Li2 Se3 Sn1 in Cc by HSE06 -> theoretical smallest valence-to-conduction band separation at the same k-point 2.36 eV
Be1 In2 S4 in Pnma by r²SCANh -> theoretical smallest valence-to-conduction band separation at the same k-point 2.28 eV, D$_{calc}$ 4.29 g cm⁻³
B1 Na3 O3 in P2$_{1}$/m by HSE06 -> theoretical smallest valence-to-conduction band separation at the same k-point 4.20 eV
ZrSe3 in P21/m by HSE06 -> theoretical smallest valence-to-conduction band separation at the same k-point 1.38 eV
Ge1 Mn1 O4 in I4$_{1}$md by r²SCAN+U -> theoretical smallest valence-to-conduction band separation at the same k-point 1.63 eV
WNCl3 in P42nm by HSE06 -> theoretical smallest valence-to-conduction band separation at the same k-point 2.84 eV
Mn1 O4 Se1 in Cmcm by HSE06 -> theoretical smallest valence-to-conduction band separation at the same k-point 3.70 eV
In2 O6 Rb1 Sb1 in R$\bar{3}$ by r²SCAN -> theoretical smallest valence-to-conduction band separation at the same k-point 3.12 eV